First-principles data

r2SCAN meta-GGA run on Hg4OF6 (P-43m, #215) finished: net moment = 0.00 μB/atom
r2SCAN+rVV10 run on thorium brannerite (ThTi2O6) finished: net moment = 0.00 μB/atom
DFT (PBE) run on CsCl-type RuSi (Pm-3m) finished: net moment = 0.00 μB/atom
r2SCAN+rVV10 run on Ca2(BF4)F3 (C2/m, #12) finished: net moment = 0.00 μB/atom
r2SCAN+rVV10 run on LuInF6 (R-3) finished: net moment = 0.00 μB/atom
r2SCAN+rVV10 run on β-SrCN2 finished: net moment = 0.00 μB/atom
r2SCAN meta-GGA run on LiPbP3O9 (P-1, #2) finished: net moment = 0.00 μB/atom
DFT (PBE) run on Mo finished: net moment = 0.00 μB/atom
DFT (PBE) run on NbZnGa (I41/amd, #141) finished: net moment = 0.00 μB/atom
r2SCAN+rVV10 run on Cs3CaSnCl7 (I4mm, #107) finished: net moment = 0.00 μB/atom
r2SCAN meta-GGA run on Sm2NiSb4 (P-4m2) (remark: 4f moments left out) finished: net moment = 0.00 μB/atom
r2SCAN meta-GGA run on Zr3Nb2Al3 (P63/mcm, #193) finished: net moment = 0.00 μB/atom